amorphous Al2O3 with 7.2 OH per nm², reaction [C6H6N]* + InMe3 → Me* + [C6H6N]InMe2 (InMe3 = trimethylindium) at a full inhibitor layer of aniline (bound by aniline + OH* → C6H6N* + H2O; 4.5 per nm²), 1.11 nm² cell, gas at 10 Pa by transition-state theory on optB88-vdW//r2SCAN+rVV10 (remark: not checked against measurements; one patch of a glass that a learned potential made; the slab has a lower form; with estimated vibrations) => log10(k/s⁻¹) from the adsorbed state at 250 °C -11.3
amorphous HfO2 with 6.7 OH/nm², reaction O-[C4H12NSi]* + Hf(OiPr)4 → O-Hf(OiPr)3* + [C4H12NSi]OiPr (Hf(OiPr)4 = tetraisopropoxohafnium) at a full inhibitor layer of bis(dimethylamino)dimethylsilane (bound by SiMe2(NMe2)2 + H* → SiC4H12N* + C2H7N; 1.7 per nm²), 10 Pa gas pressure, 1.19 nm² cell by transition-state theory on ωB97M-V//r2SCAN+rVV10 (remark: not checked against measurements; crowded by its periodic images; one patch of a glass that a learned potential made; with estimated vibrations) => log10(k/s⁻¹) from the adsorbed state at 250 °C -5.7